Simulation summary

With GGA-PBEsol, we obtain for Y3Sc3P2As3Sb [Cm] an electronic density of states near the Fermi level (within about 0.4 eV) of 0.159 states/eV per atom, a Hill shear modulus of 52.07 GPa, a Hill Young's modulus EH of 129.8 GPa, a highest Γ-point phonon frequency of the simulation cell of 314.2 cm^-1, an energy relative to the composition-weighted average of Sc6P2As3Sb and Y6P2As3Sb in their C2/m forms of 27.05 meV per atom and a ν (Hill average) of 0.246.
Calculations on V substituting for Ti in delta′-Ti2N [I41/amd] (25% V) with HSEsol yield an electronic density of states near the Fermi level (within about 0.4 eV) of 0.341 states/eV per atom.
Calculations on Co substituting for Ni (site 1 of 4) in NiFe [R3m] (6.25% Co) with r2SCAN meta-GGA yield an electronic density of states near the Fermi level (within about 0.4 eV) of 0.847 states/eV per atom, a spin polarisation in the vicinity of the Fermi level of -67.01 %, a net spin magnetization integrated over the cell of 57.4 μ_B and a maximum spin magnetic moment on a single atom of 2.923 μ_B.
With v2-sregTM, we obtain for a neutral H interstitial in Sc8C2O [C2/m] (33-atom cell) an electronic density of states near the Fermi level (within about 0.4 eV) of 1.006 states/eV per atom.
With vdW-DF2, we obtain for La3YGa4 [P4/mmm] an electronic density of states near the Fermi level (within about 0.4 eV) of 0.708 states/eV per atom.
With rMS-RPBEl, we obtain for FeIr7 [I4/mmm] an electronic density of states near the Fermi level (within about 0.4 eV) of 0.885 states/eV per atom and a maximum spin magnetic moment on a single atom of 3.128 μ_B.
Calculations on Co2Al5 [P63/mmc] with WC yield an electronic density of states near the Fermi level (within about 0.4 eV) of 0.281 states/eV per atom.
With HSE06 hybrid DFT, we obtain for MgPt6Ga [P4/mmm] an electronic density of states near the Fermi level (within about 0.4 eV) of 0.520 states/eV per atom.
Calculations on La2PdCu3Sn4 [C222] with HSE06 hybrid DFT yield an electronic density of states near the Fermi level (within about 0.4 eV) of 0.356 states/eV per atom.
Calculations on a neutral Ti self-interstitial (Ti_i) in Ti4N3 [Cmmm] (supercell size: 28 atoms) with GGA-PBEsol yield an electronic density of states near the Fermi level (within about 0.4 eV) of 0.483 states/eV per atom.
Calculations on TiSn3S7Te [P3m1] with MS-B86bl yield an electronic density of states near the Fermi level (within about 0.4 eV) of 0.290 states/eV per atom.
With r2SCAN meta-GGA, we obtain for Ge on the Sb site (Ge_Sb) in Y2Pd6Sb3 [P31m] (on 1 of 9 sublattice sites) an electronic density of states near the Fermi level (within about 0.4 eV) of 0.406 states/eV per atom.
With GGA-PBEsol, we obtain for Mn on the Mg site (Mn_Mg) in Mg4LaZn8 [C2/m] (on 1 of 8 sublattice sites) an electronic density of states near the Fermi level (within about 0.4 eV) of 0.373 states/eV per atom, a spin polarisation in the vicinity of the Fermi level of -17.34 %, a net spin magnetization integrated over the cell of 3.556 μ_B and a maximum spin magnetic moment on a single atom of 3.581 μ_B.
Calculations on Al on the Fe site (Al_Fe) (15-fold site) in xifengite (Fe5Si3) (on 1 of 20 sublattice sites) with EV93 yield an electronic density of states near the Fermi level (within about 0.4 eV) of 0.768 states/eV per atom, a spin polarisation in the vicinity of the Fermi level of -47.79 % and a maximum spin magnetic moment on a single atom of 2.019 μ_B.
With GGA-PBEsol, we obtain for NiSbO2 [C2221] an electronic density of states near the Fermi level (within about 0.4 eV) of 0.231 states/eV per atom, a spin polarisation in the vicinity of the Fermi level of -61.31 % and a maximum spin magnetic moment on a single atom of 0.920 μ_B.
With r2SCAN meta-GGA, we obtain for Mg substituting for Zn in SrPtZn [P63/mmc] (1 in 8) (remark: doubtful) an electronic density of states near the Fermi level (within about 0.4 eV) of 0.339 states/eV per atom.
Calculations on a neutral Mo-on-W antisite (Mo_W) in WMo5N3 [P3m1] (supercell size: 36 atoms) with HSE06 hybrid DFT yield an electronic density of states near the Fermi level (within about 0.4 eV) of 0.412 states/eV per atom.
Calculations on C on the N site (C_N) in Ti2GaN [P63/mmc] (x_C = 25%) with WC yield an electronic density of states near the Fermi level (within about 0.4 eV) of 0.428 states/eV per atom.
With r2SCAN-L, we obtain for a neutral Al-on-In antisite (Al_In) in LaInAl [P-6m2] (supercell size: 36 atoms) an electronic density of states near the Fermi level (within about 0.4 eV) of 0.548 states/eV per atom.
Calculations on a neutral S-on-Te antisite (next to 2 Nb and 1 W) in a sheet of NbWS2Te2 (36-atom cell) with r2SCAN+SOC yield an electronic density of states near the Fermi level (within about 0.4 eV) of 0.466 states/eV per atom.
Calculations on MgNbIrNi [F-43m] with GGA-PBEsol yield an electronic density of states near the Fermi level (within about 0.4 eV) of 0.856 states/eV per atom.
With GFN1-xTB (tight binding), we obtain for Te substituting for S in TiS [P-6m2] (1 in 27) an electronic density of states near the Fermi level (within about 0.4 eV) of 2.929 states/eV per atom.
With r2SCAN meta-GGA, we obtain for O on the C site (O_C) (site 1 of 2) in GeSi11C2 [R3m] (on 1 of 6 sublattice sites) an electronic density of states near the Fermi level (within about 0.4 eV) of 0.151 states/eV per atom.
Calculations on Mn substituting for Cr in CrRh7 [Fm-3m] (1 in 4) with HSE06 hybrid DFT yield an electronic density of states near the Fermi level (within about 0.4 eV) of 0.748 states/eV per atom, a spin polarisation in the vicinity of the Fermi level of 12.41 % and a maximum spin magnetic moment on a single atom of 4.373 μ_B.